First-principles data

r2SCAN on HSE06 geometries run on α-Al2O3 (R-3c, #167), Al-site Tc (Tc_Al), charge +2, spin 1, about C1 symmetry, nucleus: Al with 6 O at 1.81 to 2.04 Å, 2.89 Å from the atom with the most spin finished: ²⁷Al quadrupolar coupling constant = -3.22 MHz, ∫(ρ↑ − ρ↓) dV over the atom's Voronoi cell = 0.004 electrons
r2SCAN on HSE06 geometries run on 2H-AlN, Al-site W (W_Al), charge +1, spin 1, about C3v symmetry, nucleus: Al with 4 N at 1.89 to 1.91 Å, 3.26 Å from the atom with the most spin, mean of 3 alike (remark: the sign means little, as η is near 1) finished: ²⁷Al quadrupolar coupling constant = -1.64 MHz